First-principles data

| compound | space group | case | expt. | functional | remark | ionisation energy [eV] |
|---|---|---|---|---|---|---|
| wurtzite magnesium telluride (101̄0) | - | 4.0 Å thin film | - | PBE | - | 5.8 |
| epsilon-gallium(II) telluride | - | freestanding sheet, 2 layers thick | GaTe (C2/m): ionisation energy = 4.95 eV | PBE+D3(BJ) | doubtful | 4.8 |
| 2H delafossite copper(I) gallium oxide (112̄0) | - | 5.9 Å thin film | - | HSEsol | - | 5.9 |
| InGa₂P₂As (010) | No. 8 | 6.0 Å thin film | - | HSE06@PBE | - | 5.6 |
| tungsten disulphide | - | neutral S vacancy in a sheet, 36-atom simulation cell | - | HSE06 | - | 6.2 |
| K₄PtNiH₄ (110) | No. 123 | 8.5 Å thin film | - | PBEsol | - | 2.4 |
| Sn2SeS3 | P-3m1 | sheet, 3 layers | - | LDA | - | 6.6 |
| HfSnS₄ (110) | No. 74 | 5.2 Å thin film | - | PBE | - | 6.0 |
| 4H-carborundum (101̄0) | - | H-terminated 5.4 Å slab | - | r2SCAN | - | 5.3 |
| low quartz (silicon dioxide) | - | (0001)-oriented surface, 7.4 Å thin film | SiO2 (amorphous): ionisation energy = 9.4 eV | LDA | - | 8.7 |
| Li₂NbBiO₆ (112̄0) | No. 148 | 7.8 Å thin film | - | HSE06@PBE | - | 8.3 |
| BiSbSe₂Te | No. 160 | freestanding sheet, 3 layers thick | - | PBE+D3 | - | 5.4 |
| Bi₅SbSeTe₈ | - | neutral Se-on-Te antisite defect (site 3 of 8) in a sheet, 30-atom simulation cell | - | PBEsol | - | 5.3 |
| Bi₃SbSeSTe₄ | - | neutral Sb-on-Bi antisite defect (next to 1 Se and 5 Te) in a sheet, 20-atom simulation cell | - | PBE | doubtful | 5.2 |
| GeSc₂SeTe₃ (010) | No. 44 | 5.9 Å thin film | - | PBE | - | 4.7 |
| zirconium titanate | - | (100)-oriented film, ≈10 Å thick, O → Se substitution at the outermost O sites | - | PW91 | - | 6.9 |
| Ga₂AlN₃ (112̄0) | No. 156 | 6.4 Å thin film | - | PBE | - | 5.8 |
| MgZn₄S₅ (112̄0) | No. 160 | 3.9 Å thin film | - | LDA | - | 6.3 |
| Ge2N2O | Cmc21 | (010) surface, 8.8 Å film | - | PBE | - | 6.6 |
| GeSiO4 | Cmmm | (010) surface, 6.1 Å film | - | PBEsol | - | 8.0 |
| ScBiSb2Se3Te3 | Pm | sheet, 2 layers | - | vdW-DF-C09 | doubtful | 5.6 |
| HfSn₂Se₆ | No. 12 | freestanding sheet, 2 layers thick | - | optB88-vdW | - | 6.1 |
| gallium(II) selenide | - | freestanding sheet | - | r2SCAN | - | 6.1 |
| stranskiite (CuZn₂As₂O₈) | - | (001)-oriented surface, 12.6 Å thin film | - | PBEsol0 | - | 9.3 |